Simulation summary

When Ti6MoW3Al2 (No. 107) is calculated with EAM (force field) (remark: doubtful: it relaxed to a cell whose proportions differ from the given one's by over 8%), the bulk elastic modulus is 146 GPa.
We ran r²SCAN on tetragonal scheelite BiVO4 (biaxial ε∥ = +2%, (001) plane) and found that its energy relative to the unstrained structure is 6.903 meV atom⁻¹ and its direction-averaged in-plane stress σip (positive for tension) is 4.220 GPa.
We ran PBEsol on SrLi2Te2 (I4/mmm) (remark: doubtful) and found that its hole effective mass mh* harmonically averaged over directions is 0.497 mₑ.
We ran LDA on MgTiIrTl (No. 216) (remark: without LO-TO splitting) and found that its highest Γ-point phonon frequency is 299 cm^-1.
When MgZn4Se3Te2 (No. 160) is calculated with PBEsol (remark: doubtful), the static dielectric constant is 10.4.
We ran MS-B86bl on η-Mn3N2 (uniaxial [001] strain of -2.4%) and found that its magnetization M is 0.00 μB/atom.
When WRu4Al3 (I4/mmm) (-2.25% uniaxial strain along [100]) is calculated with MACE-MPA-0 (machine-learned potential), the σ (uniaxial, tension positive) is -8.394 GPa.
We ran r²SCAN on TlGa3Al2N6 (No. 156) and found that its me* is 0.18 mₑ.
When Zn2InGa3O8 (R-3m) is calculated with r²SCAN, the lowest zone-center optical phonon frequency (negative if imaginary) is 105.7 cm^-1, the average high-frequency dielectric constant is 3.966, the long-wavelength refractive index n∞ averaged over polarisation directions is 1.992 and the birefringence Δn (ne − no) is 0.034.
When Cu2Ge3O8 (No. 12) is calculated with r²SCAN (remark: not the ground state; doubtful: two programs disagree under PBEsol), the largest local spin magnetic moment μ_spin is 0.706 μ_B.
We ran PBEsol on LuWN3 (No. 11) (remark: doubtful) and found that its average high-frequency dielectric constant is 8.041 and its long-wavelength refractive index n∞ averaged over polarisation directions is 2.836.
We ran HSE06 on Ti4FeNi (No. 123) and found that its E_f is -0.09 eV atom⁻¹.